DFT results

formula, system, method, remark, stable charge with the Fermi level at the VBM of amorphous La2O3 [e], stable charge with the Fermi level at the CBM of amorphous La2O3 [e]
vacant O site near the boundary between non-crystalline La2O3 and non-crystalline SiO2, "z = 4.0 Å into a-La2O3 (z = 0 at interface 2), bonding neighbors: 4 La", HISS, one site in one model; shallow levels aren't counted; the defect moves or rebonds away from this site; a lower structure may be missing, 2, -2